Simulation summary

[RPBE//rev-vdW-DF2] splitting of chemisorbed Ti(CH3) into adsorbed Ti(CH2) and a hydrogen adatom on Al-terminated Al3Ti(110) (remark: this method puts whole depositions too far uphill; the program warned about an electronic state): reaction energy at infinite separation of the adsorbed species = 0.35 eV
[r2SCAN+rVV10] Co(0001) precovered with one monolayer of H in threefold fcc hollows, reaction BuSH → SH* + C4H9* (BuSH = butanethiol), surface cell area 0.84 nm² (remark: not checked against measurements): energy change of reaction from isolated reactants to adsorbed products = 0.99 eV
[optB88-vdW//rev-vdW-DF2] decomposition of adsorbed BH2OH to adsorbed BH2 and adsorbed OH on the W(110) surface (remark: not checked against measurements): reaction energy at infinite separation of the adsorbed species = -0.17 eV
[rev-vdW-DF2//r2SCAN+rVV10] bare (110) face of molybdenum, reaction [C5H7O2]* + MoOF4 → F* + [C5H7O2]MoOF3* at a full inhibitor layer of acetylacetone (enol) (bound by Hacac → C5H7O2* + ½ H2; 3.3 per nm²), surface cell area 1.54 nm² (remark: not checked against measurements): energy change of reaction from isolated reactants to adsorbed products = -0.49 eV
[r2SCAN+rVV10//rev-vdW-DF2] c-[C(CH(CH3)2)CHCHC(CH2)CHCH]* + O* → c-[C(C(CH3)2)CHCHC(CH2)CHCH]* + OH* on Ru(0001) (remark: not checked against measurements): reaction energy at infinite separation of the adsorbed species = 0.44 eV
[optB88-vdW//rev-vdW-DF2] reaction Ni(iPr-dad)2* → Ni(iPr-dad)* + iPr-dad* on Al/Ni-terminated NiAl(110), iPr-dad: 1,4-diisopropyl-1,4-diazabutadiene (remark: this method puts whole depositions too far uphill): reaction energy at infinite separation of the adsorbed species = -1.50 eV
[r2SCAN+rVV10] amorphous SiO2 with 4.1 OH/nm², reaction O-H* + HfCp(NMe2)3 → O-Hf(C5H5)(NMe2)2* + HNMe2 (HfCp(NMe2)3 = (cyclopentadienyl)tris(dimethylamido)hafnium) at a full inhibitor layer of butanoic acid (bound by nPrCOOH + OH* → C4H7O2* + H2O; 3.4 per nm²), surface cell area 1.45 nm² (remark: not checked against measurements; one patch of a glass that a learned potential made; the separated products may be too high; the slab has a lower form): overall reaction energy, separated reactants to separated products = 0.02 eV
[r2SCAN+rVV10//rev-vdW-DF2] the reaction Ir(acac)3* → Ir(CH3C(O)CC(CH3)O)(acac)2* + H* on Ir(111), acac: acetylacetonate (remark: this method puts whole depositions too far uphill): reaction energy at infinite separation of the adsorbed species = -1.14 eV
[optB88-vdW//r2SCAN+rVV10] Si(100)-(2×1), with one H on each dimer atom, reaction Si-H* + EtOH → Si-OEt* + H2 (EtOH = ethanol), 1.18 nm² cell (remark: not checked against measurements): energy change of reaction from isolated reactants to adsorbed products = -1.00 eV, overall reaction energy, separated reactants to separated products = -0.92 eV, by-product desorption energy = 0.08 eV
[rev-vdW-DF2] the reaction Ta(CH3)3Cl2* + H* → Ta(CH3)3Cl* + HCl* on Si-terminated TaSi2(10-12) (remark: this method puts whole depositions too far uphill): reaction energy at infinite separation of the adsorbed species = 1.33 eV
[r2SCAN+rVV10] Al2O3 glass, reaction Al-O + HF → Al-F + H-O of one molecule with one Al-O bond, reaction at one typical 1.91 Å bond, where the attacked Al has 5 O ligands and the departing O binds 4 Al at 91°, 92° and 156° to that bond (remark: this method missed its lab check on reaction energies; a learned potential made the glass; the search is unsure in glasses with a metal; the molecule splits at another bond first; the attacked bond doesn't fully break): overall reaction energy from the free gas molecule and guest-free glass to the product (negative if downhill) = 0.17 eV
[rev-vdW-DF2//r2SCAN+rVV10] Si0.5Ge0.5(100)-(2×1), with one H on each dimer atom, reaction Ge-H* + GeH4 → Ge-GeH3* + H2, 1.22 nm² cell (remark: not checked against measurements; one random arrangement of the alloy): energy change of reaction from isolated reactants to adsorbed products = -0.48 eV, overall reaction energy, separated reactants to separated products = -0.46 eV, by-product desorption energy = 0.02 eV